DFT results

We ran SCAN on a 2D sheet of CdCl2 (2L, parallel, top-layer Cl over bottom-layer Cd) and found that its electron affinity is 4.06 eV.
We ran PBE+D3(BJ) on a sheet of BiSbSeTe2 (two layers, parallel, Te over Se) (remark: doubtful) and found that its electron affinity is 4.45 eV.
We ran DFT (r2SCAN) on a 2D sheet of MoTe2 (parallel bilayer, Te-on-Te stacking) and found that its electron affinity is 3.84 eV.
We ran DFT (LDA) on a 2D sheet of In2SeS (2L, parallel, top-layer Se over bottom-layer S) (remark: doubtful) and found that its electron affinity is 5.17 eV.
We ran PBE+D3(BJ) on a 2D sheet of BiSbSe3 (double layer, interlayer rotation 180°, Se–Se eclipsed across the interface) (remark: doubtful) and found that its electron affinity is 4.99 eV.
When a 2D sheet of ZrSSe is calculated with PBE+D3(BJ), the electron affinity is 5.18 eV.
When a 2D sheet of BiSbSe2Te (parallel bilayer, Se-on-Se stacking) is calculated with PBE+D3(BJ), the electron affinity is 4.69 eV.
We ran hybrid DFT (HSE06) on a 2D sheet of GaSe (double layer, interlayer rotation 180°, Se at the Ga top site) and found that its electron affinity is 3.44 eV.
We ran hybrid DFT (HSE06) on a 2D sheet of SnS2 (2L, θ = 180°, S aligned over a deeper S atom) and found that its electron affinity is 5.05 eV.
We ran HSE06@PBE on a sheet of SiSSe (remark: doubtful) and found that its electron affinity is 4.98 eV.
When a 2D sheet of GeSb2Se4 is calculated with DFT (LDA) (remark: doubtful), the electron affinity is 4.80 eV.
When a 2D sheet of SbGaSe2Te is calculated with MS2 (remark: doubtful), the electron affinity is 4.30 eV.
We ran rSCAN on a 2D sheet of NiBr2 (2L, θ = 180°, Br aligned over a deeper Br atom) and found that its electron affinity is 4.92 eV.
When a 2D sheet of WSeTe (double layer, interlayer rotation 180°, Se at the Te top site) is calculated with PBE+D3(BJ) (remark: doubtful), the electron affinity is 3.16 eV.
We ran r²SCAN+D3(BJ) on a 2D sheet of Bi2Te2S (double layer, interlayer rotation 180°, Te–Te eclipsed across the interface) and found that its electron affinity is 4.45 eV.
When a 2D sheet of SnBiSbTe4 (2L, parallel, top-layer Te over bottom-layer Bi) is calculated with r²SCAN+rVV10 (remark: doubtful), the electron affinity is 4.46 eV.
We ran LDA+SOC on a sheet of WSSe (two layers, turned 180°, Se over S) (remark: doubtful) and found that its electron affinity is 5.01 eV.
When a 2D sheet of InGaS2 (double layer, interlayer rotation 180°, S at the Ga top site) is calculated with HSE06@PBE (remark: doubtful), the electron affinity is 3.95 eV.
When a sheet of WS2 (two layers, turned 180°, S over W) is calculated with DFT (r2SCAN), the electron affinity is 3.97 eV.
When a sheet of Ga2SeS (two layers, turned 180°, Se over Ga) is calculated with DFT (r2SCAN) (remark: doubtful), the electron affinity is 4.09 eV.
When a 2D sheet of ZrS2 (2L, θ = 180°, S aligned over a deeper S atom) is calculated with hybrid DFT (HSE06), the electron affinity is 5.16 eV.
We ran hybrid DFT (HSE06) on a sheet of InTe (two layers, turned 180°, Te over a hollow) and found that its electron affinity is 3.81 eV.
When a 2D sheet of InGaSeTe (bilayer, 180° twist, Te above a hollow site) is calculated with r²SCAN+D3(BJ) (remark: doubtful), the electron affinity is 4.43 eV.
We ran HSE06@PBE on a 2D sheet of Bi2SeTe2 (double layer, interlayer rotation 180°, Te–Te eclipsed across the interface) (remark: doubtful) and found that its electron affinity is 4.93 eV.